Task: estimate the r2SCAN+U+rVV10 result for CoSn2O6 [P1, No. 1].
Answer: density 6.02 g/cm³ and energy above competing phases 114 meV/atom

Q: What does r2SCAN meta-GGA give for Ti4V3N8 [R-3m]?
A: The density is 5.28 g/cm³, the energy above competing phases is 65 meV/atom, the cohesive energy is 6.28 eV/atom and the states at Fermi level is 0.29 per eV per atom.

Task: estimate the r2SCAN+rVV10 result for TiAuP [P21/m, No. 11].
Answer: density 9.36 g/cm³, energy above competing phases 77 meV/atom, cohesive energy 4.90 eV/atom and states at Fermi level 0.40 per eV per atom

Task: estimate the r2SCAN meta-GGA result for Mo3CrFe6Ge2 [P3m1, No. 156].
Answer: density 8.75 g/cm³, energy above competing phases 95 meV/atom, cohesive energy 4.67 eV/atom and states at Fermi level 0.43 per eV per atom

Q: What does r2SCAN meta-GGA give for lanthanum dialuminide [P6/mmm, No. 191]?
A: The density is 4.15 g/cm³, the cohesive energy is 4.22 eV/atom and the states at Fermi level is 0.525 per eV per atom.
Experiment gives LaAl2 (Fd-3m) a density of 4.74 g/cm³ (X-ray density).

Task: estimate the r2SCAN+rVV10 result for ZnCrTiSe3S [P3m1].
Answer: density 5.09 g/cm³, energy above competing phases 37 meV/atom and cohesive energy 4.15 eV/atom

Q: What does r2SCAN meta-GGA give for CaMg3Nb5 [Cm, No. 8]?
A: The density is 4.89 g/cm³ and the energy above competing phases is 57 meV/atom.

Task: estimate the DFT (PBEsol) result for FeGa [Pm-3m, No. 221].
Answer: density 8.97 g/cm³, energy above competing phases 78 meV/atom and states at Fermi level 1.18 per eV per atom